Computed values

rhombohedral TlBiF6 [R-3] | GGA-PBEsol | formation energy from the elements: -1.91 eV per atom